Formula; Space group; Case; Method; Remark; Result
Mg5Zn3Se8; Cmm2, orthorhombic; Bi_Zn center (site 2 of 2), 1 of 6 replaced; DFT-PBEsol; -; "total spin magnetic moment of the cell 1 μ_B; highest spin magnetic moment among all atomic sites 0.204 μ_B"
Hf3Ti2N5; I4/mmm, tetragonal; (110) face, thickness t = 8.8 Å; r2SCAN+SOC; doubtful; electronic DOS in a window of about ±0.2 eV centered on the Fermi energy 0.442 states/eV per atom